DFT results

Q: What does PBEsol give for AuNiTe2 (space group R-3m) (on the lattice of AgNiTe2)?
A: The phonon-limited basal-plane resistivity at 300 K is 19.86 uOhm cm, the c-axis resistivity due to electron-phonon scattering at 300 K is 26.75 uOhm cm, the λ is 0.795 and the mean free path of electrons at 300 K is 4.397 nm.

Task: estimate the r²SCAN result for Hf2Ta2CN3 (space group P3m1).
Answer: phonon-limited basal-plane resistivity at 300 K 135.0 uOhm cm, c-axis resistivity due to electron-phonon scattering at 300 K 31.37 uOhm cm, λ 0.825 and mean free path of electrons at 300 K 2.979 nm

Task: estimate the r²SCAN result for Hf2Ta3Rh (space group R-3m).
Answer: phonon-limited basal-plane resistivity at 300 K 26.21 uOhm cm, c-axis resistivity due to electron-phonon scattering at 300 K 15.16 uOhm cm, λ 0.205 and mean free path of electrons at 300 K 12.35 nm

Task: estimate the PBEsol result for Ni5SnSb (space group P4/mmm) (on the lattice of Pt5SnSb).
Answer: phonon-limited basal-plane resistivity at 300 K 43.76 uOhm cm, c-axis resistivity due to electron-phonon scattering at 300 K 27.72 uOhm cm, λ 0.327 and mean free path of electrons at 300 K 4.452 nm

Task: estimate the PBEsol result for W3Mo (space group P4/nmm).
Answer: phonon-limited basal-plane resistivity at 300 K 5.553 uOhm cm, c-axis resistivity due to electron-phonon scattering at 300 K 6.185 uOhm cm, λ 0.300 and mean free path of electrons at 300 K 15.71 nm

Q: What does r²SCAN give for Sc3ZnN (space group P63/m) (remark: doubtful)?
A: The phonon-limited basal-plane resistivity at 300 K is 71.62 uOhm cm, the c-axis resistivity due to electron-phonon scattering at 300 K is 86.69 uOhm cm, the λ is 0.160 and the mean free path of electrons at 300 K is 7.976 nm.

Q: What does PBEsol give for Zr2SnN (space group R3m) (on the lattice of Ti2SnN)?
A: The phonon-limited basal-plane resistivity at 300 K is 6.975 uOhm cm, the c-axis resistivity due to electron-phonon scattering at 300 K is 25.39 uOhm cm, the λ is 0.292 and the mean free path of electrons at 300 K is 13.98 nm.

Q: What does r²SCAN give for Sr2Cd2SiGe (space group P4mm) (on the lattice of Sr2Mg2SiGe) (remark: doubtful)?
A: The phonon-limited basal-plane resistivity at 300 K is 47.86 uOhm cm, the c-axis resistivity due to electron-phonon scattering at 300 K is 1062 uOhm cm, the λ is 0.174 and the mean free path of electrons at 300 K is 13.88 nm.

Q: What does r²SCAN give for ZrNiCuAl (space group P-6m2)?
A: The phonon-limited basal-plane resistivity at 300 K is 37.59 uOhm cm, the c-axis resistivity due to electron-phonon scattering at 300 K is 148.2 uOhm cm, the λ is 0.533 and the mean free path of electrons at 300 K is 3.946 nm.

Task: estimate the r²SCAN result for MgV4InN2 (space group P-6m2).
Answer: phonon-limited basal-plane resistivity at 300 K 36.92 uOhm cm, c-axis resistivity due to electron-phonon scattering at 300 K 63.89 uOhm cm, λ 0.516 and mean free path of electrons at 300 K 2.895 nm

Task: estimate the r²SCAN result for MgPt6Sn (space group P4/mmm).
Answer: phonon-limited basal-plane resistivity at 300 K 28.59 uOhm cm, c-axis resistivity due to electron-phonon scattering at 300 K 28.23 uOhm cm, λ 0.463 and mean free path of electrons at 300 K 4.565 nm

Task: estimate the r²SCAN result for Cu2Zn3 (space group P-3m1).
Answer: phonon-limited basal-plane resistivity at 300 K 9.344 uOhm cm, c-axis resistivity due to electron-phonon scattering at 300 K 10.21 uOhm cm, λ 0.628 and mean free path of electrons at 300 K 8.799 nm
In the lab, Cu0.4Zn0.6 (alloy, γ, I-43m) shows a resistivity of 12 μΩ cm (298 K, approximate, read from composition curve).

Task: estimate the r²SCAN result for HfTiWPd (space group P4mm) (on the lattice of HfTiNbPd).
Answer: phonon-limited basal-plane resistivity at 300 K 17.37 uOhm cm, c-axis resistivity due to electron-phonon scattering at 300 K 31.66 uOhm cm, λ 0.406 and mean free path of electrons at 300 K 6.859 nm

Task: estimate the r²SCAN result for CaLuS2 (space group P63/mmc).
Answer: phonon-limited basal-plane resistivity at 300 K 27.28 uOhm cm, c-axis resistivity due to electron-phonon scattering at 300 K 25.43 uOhm cm, λ 0.348 and mean free path of electrons at 300 K 7.160 nm

Q: What does r²SCAN give for CaLaAg2As2 (space group P-3m1)?
A: The phonon-limited basal-plane resistivity at 300 K is 61.88 uOhm cm, the c-axis resistivity due to electron-phonon scattering at 300 K is 229.0 uOhm cm, the λ is 0.528 and the mean free path of electrons at 300 K is 3.596 nm.

Q: What does PBEsol give for HfPd3Zn2 (space group P4/mmm) (on the lattice of NbPd3Zn2)?
A: The phonon-limited basal-plane resistivity at 300 K is 11.40 uOhm cm, the c-axis resistivity due to electron-phonon scattering at 300 K is 9.670 uOhm cm, the λ is 0.295 and the mean free path of electrons at 300 K is 12.54 nm.

Q: What does r²SCAN give for CaCo2GeP (space group I4mm)?
A: The phonon-limited basal-plane resistivity at 300 K is 22.64 uOhm cm, the c-axis resistivity due to electron-phonon scattering at 300 K is 15.84 uOhm cm, the λ is 0.218 and the mean free path of electrons at 300 K is 8.123 nm.

Task: estimate the r²SCAN result for Ta3V3N4 (space group P4mm).
Answer: phonon-limited basal-plane resistivity at 300 K 21.68 uOhm cm, c-axis resistivity due to electron-phonon scattering at 300 K 67.12 uOhm cm, λ 0.450 and mean free path of electrons at 300 K 5.034 nm

Q: What does r²SCAN give for TaZrC2 (space group R3m) (on the lattice of TaNbC2)?
A: The phonon-limited basal-plane resistivity at 300 K is 38.20 uOhm cm, the c-axis resistivity due to electron-phonon scattering at 300 K is 58.90 uOhm cm, the λ is 0.803 and the mean free path of electrons at 300 K is 3.062 nm.

Task: estimate the PBEsol result for BaPtZn2Si (space group I4mm) (on the lattice of BaPtZn2Ge).
Answer: phonon-limited basal-plane resistivity at 300 K 29.92 uOhm cm, c-axis resistivity due to electron-phonon scattering at 300 K 19.40 uOhm cm, λ 0.414 and mean free path of electrons at 300 K 8.291 nm

Task: estimate the r²SCAN result for LaNiSi2 (space group R3m).
Answer: phonon-limited basal-plane resistivity at 300 K 32.48 uOhm cm, c-axis resistivity due to electron-phonon scattering at 300 K 43.63 uOhm cm, λ 0.416 and mean free path of electrons at 300 K 5.342 nm

Task: estimate the PBEsol result for TiHfAu (space group P-3m1) (remark: doubtful).
Answer: phonon-limited basal-plane resistivity at 300 K 107.4 uOhm cm, c-axis resistivity due to electron-phonon scattering at 300 K 88.59 uOhm cm, λ 0.982 and mean free path of electrons at 300 K 1.393 nm

Q: What does PBEsol give for AlB2 (aluminum diboride) (space group P6/mmm)?
A: The phonon-limited basal-plane resistivity at 300 K is 3.800 uOhm cm, the c-axis resistivity due to electron-phonon scattering at 300 K is 3.280 uOhm cm, the λ is 0.425 and the mean free path of electrons at 300 K is 29.09 nm.

Q: What does r²SCAN give for rhombohedral perovskite LaCuO3 (-1.2% uniaxial strain along [0001])?
A: The phonon-limited basal-plane resistivity at 300 K is 28.25 uOhm cm, the c-axis resistivity due to electron-phonon scattering at 300 K is 26.96 uOhm cm, the λ is 0.398 and the mean free path of electrons at 300 K is 6.492 nm.